DFT results

When the (100) surface of Ba2Mn3As2O2 [I4/mmm] (3.9 Å film) is calculated with HSE06 (remark: not the ground state), the D(E) averaged from about 0.2 eV below to about 0.2 eV above E_F is 0.177 states/eV per atom, the spin polarization P close to the Fermi level is -43.09 % and the maximum site-projected spin moment is 4.116 μB.
When monoclinic ordered HgAl0.5Ga1.5Se2 [Cm] is calculated with PET-MAD-S 1.6 (machine-learned potential), the average volume per atom is 27.4 Å^3/atom.
When La2Ni3AlGe4 [C222] is calculated with r2SCAN, the a-axis length is 5.893 angstrom, the b lattice parameter is 5.894 angstrom and the lattice parameter c is 10.18 angstrom.
We ran PBEsol on Na substituting for Hf (site 3 of 3) in Hf5TaC4N2 [P-3m1] (1 in 15) and found that its D(E) averaged from about 0.4 eV below to about 0.4 eV above E_F is 0.194 states/eV per atom.
When a Li atom occupying an Ag lattice site in trigonal AgBa2 [P-3m1] (substituted fraction x = 1/9) is calculated with r2SCAN, the a-axis length is 4.841 angstrom, the lattice parameter c is 7.835 angstrom, the mean distance between the dopant and its 6 nearest neighbours is 3.536 angstrom and the volumetric strain based on volume per atom is 0.846 %.
When tetragonal Al3Hf12Zr [P4/mmm] is calculated with r2SCAN+SOC, the D(E) averaged from about 0.4 eV below to about 0.4 eV above E_F is 0.949 states/eV per atom.
When monoclinic Cd3PbSnTe5 [Cm] is calculated with PBEsol, the D(E) averaged from about 0.4 eV below to about 0.4 eV above E_F is 0.207 states/eV per atom.
We ran EV93 on the (100) surface plane of orthorhombic AuPt [Cmmm] (6.9 Å slab) and found that its work function is 4.23 eV.
We ran rVV10 on a nanosheet of monoclinic Ga5InSSe5 [Cm] (2L) and found that its hole eff. mass (directional harmonic avg.) is 2.384 m₀.
We ran LDA on a neutral vacancy on the Cu sublattice in orthorhombic CuMgO2 [Cmme] (32-atom supercell) and found that its D(E) averaged from about 0.4 eV below to about 0.4 eV above E_F is 0.315 states/eV per atom.
We ran HSE06 on In3GaAl3P7 [R3m] and found that its calculated largest spacing between adjacent energy levels near the Fermi level is 1.845 eV and its calculated HOMO-LUMO gap is 1.845 eV.
We ran LDA on MnAsSe4 [C2/m] and found that its magnetization M is 0.38 μB per atom.
We ran r2SCAN+D3(BJ) on the (001) surface plane of pseudobrookite-type O5Sc2Ti (15.0 Å slab) and found that its surface formation energy is 1.39 J/m^2.
When the (100) surface plane of orthorhombic Al2In3N2P3 [Imm2] (3.8 Å slab) is calculated with r2SCAN, the surface formation energy is 0.70 J/m^2.
We ran r2SCAN on a neutral vacancy on the Pt sublattice (site 1 of 3) in orthorhombic Ge2PdPt3 [Pmc21] (24-atom supercell) and found that its D(E) averaged from about 0.4 eV below to about 0.4 eV above E_F is 0.214 states/eV per atom.
We ran vdW-DF2 on the (100) surface plane of orthorhombic ordered Mg0.5Hg0.5S [Pna21] (3.5 Å slab) (remark: doubtful: it includes the strain energy of another functional's geometry) and found that its surface formation energy is 0.41 J/m^2.
We ran r2SCAN+D4 on a sheet of In3GaSe3S [Pmc21] (1 layer) and found that its calculated E_g is 2.06 eV.
When Te substituting for P in TiNi4P2 [P42/mnm] (1 in 8) is calculated with r2SCAN+rVV10, the D(E) averaged from about 0.4 eV below to about 0.4 eV above E_F is 0.726 states/eV per atom.
We ran vdW-DF-C09 on monoclinic ordered W0.5Mo0.5S0.5TeSe0.5 [Pm] (remark: doubtful: it includes the strain energy of another functional's geometry) and found that its excess enthalpy over a mechanical mixture of Pm WMoSSe3 and Pm WMoSTe3 is 0.868 meV atom⁻¹.
We ran r2SCAN on the (100) surface of LiYS2 [I41/amd] (10.8 Å film) and found that its surface formation energy is 0.52 J/m^2.
We ran r2SCAN on a Cu atom occupying a Fe lattice site (site 2 of 3) in orthorhombic Fe3NiPt4 [Pmma] (substituted fraction x = 1/12) (remark: doubtful: the cells may differ in a second way, such as a distortion that only some of them made, so their differences needn't come from the stated change) and found that its a-axis length is 8.726 angstrom, its b lattice parameter is 5.493 angstrom, its lattice parameter c is 4.580 angstrom, its mean distance between the dopant and its 12 nearest neighbours is 2.690 angstrom and its volumetric strain based on volume per atom is 0.066 %.
When the (100) surface plane of tetragonal Cu4Zn5 [I4/mmm] (7.9 Å slab) is calculated with r2SCAN, the avg. NN distance r_NN is 2.496 angstrom, the geometric slab thickness excluding atomic radii is 6.843 angstrom and the shortest interatomic distance is 2.464 angstrom.
We ran HSE06 on the (110) surface of La4YAu5 [P4/mmm] (10.4 Å film) and found that its calculated E_g is 0.00 eV.
When a Sb atom occupying a Ta lattice site (site 1 of 2) in 4Hb-S2Ta [P63/mmc] (substituted fraction x = 1/12) is calculated with MS-PBEl (remark: doubtful: it includes the strain energy of another functional's geometry), the energy of substitution is 3.97 eV.
When the (101) surface plane of tetragonal ordered Li2S0.5Se0.5 [P4/mmm] (10.0 Å slab) is calculated with LDA (remark: doubtful: it includes the strain energy of another functional's geometry), the surface formation energy is 0.41 J/m^2.
We ran r2SCAN on monoclinic AgAu2In4Pd4Zn [Cm] and found that its average volume per atom is 17.4 Å^3/atom.
When a Zn atom occupying an Al lattice site in trigonal ordered Sc0.25In0.5Al0.25N [P3m1] (substituted fraction x = 1/4) is calculated with SOGGA11 (remark: doubtful: the moment doesn't fit the electron count, so bands are partly filled on this k-mesh), the total magnetic moment per cell is 0.747 μB and the maximum site-projected spin moment is 0.134 μB.
We ran PBEsol on Ge substituting for Ga in In3GaAs4 [Amm2] (1 in 4) (remark: doubtful) and found that its energy of substitution is 0.96 eV.
We ran HSE06 on neutral antisite Ge on the Si sublattice (site 2 of 7) in monoclinic GeSi13 [C2] (56-atom supercell) and found that its calculated largest spacing between adjacent energy levels near the Fermi level is 1.104 eV and its calculated HOMO-LUMO gap is 1.104 eV.
We ran r2SCAN on monoclinic O12SeW3 [C2] and found that its calculated E_g is 1.88 eV.
When the (110) surface plane of monoclinic Pt6SiY2 [C2/m] (9.5 Å slab) is calculated with PET-MAD-S 1.6 (machine-learned potential), the surface formation energy is 1.85 J/m^2.
We ran PBEsol on ZrTiNi2InSb [Fdd2] and found that its average volume per atom is 17.8 Å^3/atom.